DFT results

compound & system & method & remark & change in adsorbate binding energy from the clean surface (positive = weakened, negative = strengthened) [eV] \\
\hline
AlH3(N(CH3)3) adsorbed on Al-terminated Al3Ta(110) precovered with 8.6 CH3O per nm² & lateral cell area: 1.4 nm² & rev-vdW-DF2 & this method missed its lab check on clean surfaces; an adsorbed state may be short-lived; it may split as it lands; the layer has a lower arrangement that the search missed; it binds differently on the clean surface & 1.26 \\
CoCp2 adsorbed on Co/Si-terminated CoSi(100) precovered with 3.8 I per nm² & 1.56 nm² cell & r²SCAN+rVV10//rev-vdW-DF2 & the same calculation in rev-vdW-DF2 missed its lab check on clean surfaces; the energy of spin polarization is rev-vdW-DF2's; the search may have missed a lower arrangement of the layer; the slab's lower magnetic state isn't used & -0.94 \\
AlH(CH$_{3}$)(ads) on (Al,Sc)-terminated Al$_{3}$Sc(111) with CH$_{3}$(ads) already present at 8.6 nm⁻² & lateral cell area: 1.16 nm² & r²SCAN+rVV10//rev-vdW-DF2 & the same calculation in rev-vdW-DF2 missed its lab check on clean surfaces; the layer rearranges into a higher form than its reference, and a lower one may exist; an adsorbed state may be short-lived & 1.68 \\
Rh(MeCp)(chd) adsorbed on Rh(211) precovered with 7.9 NH per nm² & 1.78 nm² cell, chd: 1,3-cyclohexadiene & RPBE//rev-vdW-DF2 & the same calculation in rev-vdW-DF2 missed its lab check on clean surfaces; an adsorbate's ring lies on the surface, and has nearly left its metal; it binds differently on the clean surface & 0.46 \\
adsorbed SiH$_{3}$SiHSiH$_{3}$ on iPr-amd-precovered (1.3 nm⁻²) Ni/Si-terminated NiSi(111) & 1.54 nm² cell, iPr-amd: N,N'-diisopropylacetamidinate & RPBE//rev-vdW-DF2 & the same calculation in rev-vdW-DF2 missed its lab check on clean surfaces; an adsorbed state may be short-lived; the clean surface's cell may differ in width & 1.14 \\
H$_{2}$O adsorbate on Mo(110) precovered with acetylacetonate (acac) at an areal density of 2.3 nm⁻² & 1.75 nm² cell, acac: acetylacetonate & rev-vdW-DF2 & this method missed its lab check on clean surfaces; the layer has a lower arrangement that the search missed; the clean surface's cell may differ in width & -0.13 \\
atomic N on acac-precovered Ir(111) (3.1 acac/nm²) & 1.61 nm² cell, acac: acetylacetonate & optB88-vdW//rev-vdW-DF2 & the same calculation in rev-vdW-DF2 missed its lab check on clean surfaces; the layer rearranges into a lower form than its reference; the search may have missed a lower arrangement of the layer; the clean surface's cell may differ in width & 0.24 \\
Al(CH3CH(CH2)CH3)3 adsorbed on Al/Ni-terminated NiAl(110) precovered with 3.0 (EtCp) per nm² & lateral cell area: 1.64 nm² & RPBE//rev-vdW-DF2 & the same calculation in rev-vdW-DF2 missed its lab check on clean surfaces; an adsorbed state may be short-lived; it binds differently on the clean surface & 0.06 \\
SiH$_{3}$N(CH$_{3}$)$_{2}$ on PtSi(011) (axes b < a < c), Si termination, precovered with 6.3 Cl per nm² & lateral cell area: 1.58 nm² & optB88-vdW//rev-vdW-DF2 & the same calculation in rev-vdW-DF2 missed its lab check on clean surfaces; it binds differently on the clean surface & 0.94 \\
Ru(acac)2(CO)2 adsorbed on Ru(10-15) precovered with 5.9 Si per nm² & 1.69 nm² cell, acac: acetylacetonate & r²SCAN+rVV10//rev-vdW-DF2 & the same calculation in rev-vdW-DF2 missed its lab check on clean surfaces; an adsorbed state may be short-lived; the clean surface was searched harder than the layer & 1.88 \\
CoCl$_{2}$ on Al/Co-terminated CoAl(110) with 6.6 preadsorbed H atoms/nm² & lateral cell area: 0.91 nm² & rev-vdW-DF2 & this method missed its lab check on clean surfaces; it may split as it lands & 0.31 \\
TaBr5 adsorbed on Si-terminated TaSi2(10-12) precovered with 11.8 Si per nm² & 1.53 nm² cell & rev-vdW-DF2 & this method missed its lab check on clean surfaces; an adsorbed state may be short-lived; the clean surface was searched harder than the layer & 0.63 \\
SiH$_{2}$CH$_{3}$ at Si-terminated MoSi$_{2}$(112) (tetragonal polymorph) precovered by 2.4 (CH$_{3}$)$_{3}$CN per nm² & lateral cell area: 1.65 nm² & rev-vdW-DF2 & this method missed its lab check on clean surfaces; the clean surface's cell may differ in width & 0.55 \\
MoOCl$_{4}$ adsorbed on I-precovered (5.2 nm⁻²) Si-terminated Mo$_{3}$Si(110) & lateral cell area: 1.35 nm² & rev-vdW-DF2 & this method missed its lab check on clean surfaces; it binds differently on the clean surface & 1.22 \\
Ti(CH$_{3}$)Cl$_{3}$* on Si-terminated C54-TiSi$_{2}$(111) with 8.8 preadsorbed CH$_{3}$* per nm² & lateral cell area: 1.36 nm² & optB88-vdW//rev-vdW-DF2 & the same calculation in rev-vdW-DF2 missed its lab check on clean surfaces; the surface itself rearranges; an adsorbed state may be short-lived; it may split as it lands; may include a further rebuilding of the surface; it binds differently on the clean surface & 0.56 \\
SiHI2 adsorbed on Si-terminated CoSi2(111) precovered with 3.4 (EtCp) per nm² & 1.49 nm² cell & RPBE//rev-vdW-DF2 & the same calculation in rev-vdW-DF2 missed its lab check on clean surfaces; an adsorbed state may be short-lived; the layer has a lower arrangement that the search missed; the clean surface's cell may differ in width & 1.41 \\